Crystal  Case  Theory  Remark  Potential step at an applied field of 2 V/nm [mV]
3-layer WS2 slab with the stacking sequence AbA BcB CaC  planes listed from the bottom, A/B/C for anions, vertical displacement field given as D/ε0, positive values point upward, coordinates frozen, lower vacuum potential subtracted from upper, not counting the external field's own drop  rev-vdW-DF2  not checked against measurements  2996.2
double-layer WSSe with AbA BcB stacking order and S-terminated outer surfaces (planes S, W, Se, Se, W, S)  planes listed from the bottom, A/B/C for anions, vertical displacement field given as D/ε0, positive values point upward, coordinates frozen, lower vacuum potential subtracted from upper, not counting the external field's own drop  LDA  not checked against measurements  2104.0
a 3-layer stack of InSe in AbbA BccB AbbA stacking  sites lettered from the bottom, anions in capitals, in an applied vertical field D/ε0, positive upward, atoms held fixed, steps are vacuum above minus below, without the applied field's own drop  LDA  not checked against measurements  4383.2
van der Waals stack of two oppositely oriented SnS2 monolayers in the AbC AcB arrangement  planes listed from the bottom, A/B/C for anions, vertical displacement field given as D/ε0, positive values point upward, coordinates frozen, lower vacuum potential subtracted from upper, not counting the external field's own drop  r²SCAN+rVV10  not checked against measurements  1910.3
a 4-layer stack of WSe2 in AbA BcB CaC AbA stacking  sites lettered from the bottom, anions in capitals, in an applied vertical field D/ε0, positive upward, atoms held fixed, steps are vacuum above minus below, without the applied field's own drop  r²SCAN+rVV10  not checked against measurements  4295.7
a 4-layer stack of MoSe2 in AbA BcB AbA BcB stacking  sites lettered from the bottom, anions in capitals, in an applied vertical field D/ε0, positive upward, atoms held fixed, steps are vacuum above minus below, without the applied field's own drop  r²SCAN+rVV10  not checked against measurements  4421.5
3-layer stack of BN in Ab Ca Ab stacking  planes listed from the bottom, A/B/C for anions, vertical displacement field given as D/ε0, positive values point upward, coordinates frozen, lower vacuum potential subtracted from upper, not counting the external field's own drop  LDA  not checked against measurements  1249.7
a parallel bilayer of WS2 on MoS2 in AbA BcB stacking  sites lettered from the bottom, anions in capitals, strained to a common lattice, in an applied vertical field D/ε0, positive upward, atoms held fixed, steps are vacuum above minus below, without the applied field's own drop  r²SCAN+rVV10  not checked against measurements  2019.0
van der Waals stack of two oppositely oriented ZrSe2 monolayers in the AbC AcB arrangement  planes listed from the bottom, A/B/C for anions, vertical displacement field given as D/ε0, positive values point upward, coordinates frozen, lower vacuum potential subtracted from upper, not counting the external field's own drop  r²SCAN+rVV10  not checked against measurements  2131.8